First-principles data

Pt₂O (No. 164) by DFT (r2SCAN) → calculated band gap E_g 0.00 eV
InScN₂ (No. 166), external pressure of 12 GPa by DFT (PBEsol) → lattice parameter a 3.195 Å, cell length c 15.25 Å, density ρ 6.941 g cm⁻³, mean nearest-neighbour (NN) spacing 2.221 Å
Mn₂Sr₃Ba₃N₆ (No. 174), (0001) plane strained biaxially by +4.5% by DFT (PBEsol) → net magnetic moment μ 0.15 μB per atom
Co2Cu (P-3m1) by MS2 → net magnetic moment μ 1.14 μB per atom
WRuN2 (P3m1) by DFT (PBE) → formation enthalpy 0.19 eV atom⁻¹
ZrTi2MoN4 (R3m), at 1.5 GPa by CHGNet 0.3.0 (machine-learned potential) → atomic volume 10.4 Å^3/atom
disodium selenide (Na₂Se) (No. 194), external pressure of 0.5 GPa by HSE06@PBE → calculated lowest direct bandgap 1.964 eV
HgCdSe₂ (No. 115) by PET-OMAD-S (machine-learned potential) (remark: without LO-TO splitting) → highest optical phonon frequency at Γ 180 cm-1
IrRu (No. 221), cell parameters taken from RuTa by WC → net magnetic moment μ 0.82 μB per atom
AlSrLi₃Te₄ (No. 215), (001) plane strained biaxially by +2% by DFT (PBE) → electron band mass 0.31 m_0
Zr₂PbBaO₆ (No. 123) by DFT (PBEsol) → density ρ 7.201 g cm⁻³, lattice parameter a 4.158 Å
SnGeO4 (I41md) by DFT (PBEsol) → atomic volume 10.8 Å^3/atom